MgAl2SnO6 (space group R3) (biaxial ε∥ = +1.5%, (0001) plane) was studied in PBE0-1/3, where its calculated smallest direct gap equals 6.559 eV. Cu4Zn2Al (space group I4/mmm) was studied in vdW-DF-cx, where its density of states within about 0.2 eV of the Fermi level equals 0.260 states/eV per atom. Rb2CuAuC4 (space group Pmmm) was studied in GW (G0W0@HSE06), where its calculated smallest direct gap equals 3.782 eV. Within GGA-PBEsol, PtCd2 (space group Cmcm) is found to have a formation energy of -0.23 eV/atom.